First-principles data

According to LDA, neutral antisite As on the Ga sublattice (site 6 of 6) in Ga6PAs4Sb [Cm, No. 8] (36-atom cell) has a calculated largest Eg near the Fermi energy of 0.242 eV and a calculated energy gap between occupied and unoccupied states of 0.242 eV.
At the GGA-PBEsol level, SnAu9 (010) [C2/m, No. 12] (8.3 Å film) shows an E_surf of 1.05 J m⁻².